Calculated properties

amorphous In-Ga-Zn oxide (In:Ga:Zn = 3:1:2), In atom (with a share of the trapped electrons; neighbours O at 2.15, 2.20, 2.24, 2.25 and 2.27 Å; nearest metal In at 3.13 Å; 1.78 Å from the defect) at an O vacancy (charge 0; the missing O was bonded to 3 In; nearest metals In at 1.8 Å, In at 1.8 Å, In at 2.1 Å, Ga at 3.6 Å and Zn at 3.7 Å)
functional: LAK on r2SCAN geometries
remark: such values missed their lab check, which had only other elements; a learned potential made the glass
quadrupole coupling constant C_Q of ¹¹⁵In: -100 MHz
EFG asymmetry parameter η: 0.87